DFT results

HfGeSi [Fdd2] / PET-MAD-S 1.6 (machine-learned potential) / lowest optical phonon at the zone centre (negative if imaginary) 106.4 cm⁻¹
SnGe [Imm2], +0.5% biaxial strain in the (001) plane / GFN1-xTB (tight binding) / volume 28.3 Å³ per atom
TiSnF8, two-dimensional structure, biaxial in-plane strain ε = +1% / HSEsol / electron affinity 6.46 eV
PbZnI4 [P3m1], (0001) biaxial strain, ε = +2.4% / PBE+D3(BJ) / theoretical band gap 1.42 eV
Al4NPSb2 [R3m] / PET-MAD-S 1.6 (machine-learned potential) / formation energy -0.25 eV per atom
SnIn2Te4, sheet / LDA (remark: doubtful: it includes the strain energy of another functional's geometry) / formation energy -0.19 eV per atom
Na4RuO4 [I4/m] / MACE-MPA-0 (machine-learned potential) / elastic constant C44 22.17 GPa / Poisson's ratio (Hill average) 0.251 / longitudinal speed of sound in a polycrystal 4.702 km/s / transverse speed of sound in a polycrystal 2.711 km/s / elastic Debye temperature 372.4 K
Al2Rh [P4/mmm] / PBE / volume 17.0 Å³ per atom
Ti3Nb2VN6 [Amm2], (001) biaxial strain, ε = +1.5% / r²SCAN / density of states within about 0.4 eV of the Fermi level 0.454 states/eV per atom / energy relative to the unstrained cell 8.780 meV/atom / mean in-plane stress, positive in tension 9.498 GPa
TiNbGa2 [Pmmm], (001) biaxial strain, ε = -2.25% / LDA / density of states within about 0.2 eV of the Fermi level 0.458 states/eV per atom / mean Fermi velocity 5.056 10⁵ m/s / energy relative to the unstrained cell 15.15 meV/atom / mean in-plane stress, positive in tension -6.737 GPa
gamma-trisilicon tetranitride, (001) biaxial strain, ε = -0.5% / PBE / lowest optical phonon at the zone centre (negative if imaginary) 304.1 cm⁻¹ / mean electronic relative permittivity 5.273 / long-wavelength refractive index (mean over directions) 2.296 / birefringence (extraordinary less ordinary index) 0.008; vs expt.: unstrained Si3N4 (amorphous): electronic permittivity 3.8; unstrained Si3N4 (phase not stated): refractive index 2.1 (single crystal, 298 K, bulk crystalline)
ZrPtS2Se2 [C2/m], (100) biaxial strain, ε = -0.5% / LDA / energy relative to the unstrained cell 0.395 meV/atom / mean in-plane stress, positive in tension -0.626 GPa
Hf2Mo2C3 [R3m], (11-20) biaxial strain, ε = +1% / PBE / density of states within about 0.2 eV of the Fermi level 0.581 states/eV per atom / energy relative to the unstrained cell 3.122 meV/atom / mean in-plane stress, positive in tension 3.935 GPa
ZrTiN2 [P4/mmm] / r²SCAN / density of states within about 0.2 eV of the Fermi level 0.420 states/eV per atom / energy relative to the P3m1 structure 26.58 meV/atom
Ni8GeSi7 [Pm] / r²SCAN / formation energy -0.45 eV per atom
In2Ga2NAs3 [R3m] / LDA / density of states within about 0.2 eV of the Fermi level 0.086 states/eV per atom
cubic caesium lead chloride / r²SCAN / theoretical smallest direct gap 2.323 eV
Nb2CSn MAX phase [P63/mmc] / LDA (remark: doubtful: it includes the strain energy of another functional's geometry) / formation energy -0.52 eV per atom
SnTe2 [Fd-3m] / PBEsol / formation energy -0.09 eV per atom
CsBr (caesium bromide) [P63/mmc] / WC / volume 56.6 Å³ per atom
ZrGeO4 (zirconium orthogermanate) [Pmn21], (100) biaxial strain, ε = +1.5% / AM05 / electron effective mass 0.37 electron masses
LaFeNi4 [P-6m2], +2.25% biaxial strain in the (0001) plane, other dimensions held / PBEsol / magnetic moment 0.65 μB per atom
WReSe4 [P-6m2] / PBE+D3(BJ) / density 9.677 g/cm³ / mean distance to the nearest neighbour 2.530 Å / lattice constant a 3.275 Å / lattice constant c 12.67 Å / mean distance from the W site to its 6 nearest neighbours 2.537 Å
Hf2ZrTaO8 [C222] / MACE-MPA-0 (machine-learned potential) / volume 14.0 Å³ per atom
W4SSe7 [P3m1], (0001) biaxial strain, ε = +1% / HSE06@PBE / theoretical band gap 1.15 eV
Ir2NiCu3 [P-3m1] / MACE-MPA-0 (machine-learned potential) / bulk modulus 203 GPa
PtTe2 [P-3m1] / LDA / elastic constant C33 72.52 GPa / elastic constant C44 40.98 GPa
InGaN2 [P3m1] / r²SCAN / volume 13.5 Å³ per atom
Hf4S3Te3Se2, sheet / LAK / electron affinity 4.83 eV
MgCd2S3 [P63mc], at p = 1.5 GPa / LDA / volume 23.2 Å³ per atom
SnCd2Se3 [I4/mmm], (100) biaxial strain, ε = +1.2% / PBE / lattice constant c 17.65 Å / density 6.336 g/cm³ / mean distance to the nearest neighbour 2.883 Å / shortest distance from Se to its first shell of neighbours 2.857 Å / longest distance from Se to its first shell of neighbours 2.993 Å / strain normal to the (100) plane -1.060 %
SiGeC14 [Imm2], +1.5% biaxial strain in the (001) plane / PBE / lattice constant a 5.454 Å / lattice constant b 5.536 Å / lattice constant c 7.723 Å / density 3.829 g/cm³ / mean distance to the nearest neighbour 1.609 Å / shortest distance from C to its first shell of neighbours 1.534 Å